At the PBEsol level, Sc3In2N5 [Immm] shows an E_f of -1.2 eV/atom.